NbMnTe₄ in P2/m, lattice parameters set to IrMnTe₄ values by rVV10 => lowest q = 0 optical phonon frequency ν_opt (minus sign if imaginary) 59.41 1/cm